Cu7Au (space group No. 225) by r2SCAN -> shear modulus μ 54 GPa, Young modulus 146 GPa
PrPt5 (space group No. 191) by r2SCAN -> shear modulus μ 80 GPa, Young modulus 212 GPa
K2Sn2Se5 (space group No. 15) by r²SCAN+rVV10 -> shear modulus μ 13 GPa, Young modulus 33 GPa
anti-CdI2-type Ti2O by r²SCAN+rVV10 -> shear modulus μ 123 GPa, Young modulus 307 GPa
Y2Pt3In5 (space group No. 36) by r2SCAN -> shear modulus μ 28 GPa, Young modulus 76 GPa
TiNbB3 (space group No. 63) by r2SCAN -> shear modulus μ 235 GPa, Young modulus 546 GPa
MgCoGa2 (space group No. 63) by r2SCAN -> shear modulus μ 37 GPa, Young modulus 97 GPa
K2CdSnO4 (space group No. 5) by r²SCAN+rVV10 -> shear modulus μ 19 GPa, Young modulus 49 GPa
orthorhombic CaMoO3 by PBEsol -> shear modulus μ 76 GPa, Young modulus 201 GPa
La2Ni2Ag (space group Cmmm) by r²SCAN+rVV10 -> shear modulus μ 19 GPa, Young modulus 52 GPa
Pd2ZrIn (space group No. 225), non-spin-polarized by r2SCAN -> shear modulus μ 35.6 GPa, Young modulus 99.2 GPa
NdRhIn2 (space group No. 63) by r²SCAN+rVV10 -> shear modulus μ 31 GPa, Young modulus 84 GPa
Er2Zr3Sn4 (space group No. 193) by r2SCAN -> shear modulus μ 55 GPa, Young modulus 137 GPa
Mg5O4(OH)2 (space group No. 164) by r²SCAN+rVV10 -> shear modulus μ 68 GPa, Young modulus 166 GPa
KPt2In3 (space group No. 12) by r2SCAN -> shear modulus μ 22 GPa, Young modulus 59 GPa
Mn4Fe3Al (space group No. 8) by r2SCAN -> shear modulus μ 60 GPa, Young modulus 153 GPa
Pt6ZnIn (space group Fm-3m) by r2SCAN -> shear modulus μ 73 GPa, Young modulus 197 GPa
Sr6Nb7O21 (space group R-3) by r2SCAN -> shear modulus μ 100 GPa, Young modulus 256 GPa
PdGe64 (space group No. 166) by r2SCAN -> shear modulus μ 53 GPa, Young modulus 127 GPa
Pd5Al (space group No. 62) by r2SCAN -> shear modulus μ 54 GPa, Young modulus 147 GPa
CaLaNi2 (space group Amm2) by r2SCAN -> shear modulus μ 19 GPa, Young modulus 51 GPa
KUVO6 (space group No. 14) by r2SCAN -> shear modulus μ 19 GPa, Young modulus 49 GPa
La2Pd5Cu5 (space group No. 47) by r2SCAN -> shear modulus μ 47 GPa, Young modulus 125 GPa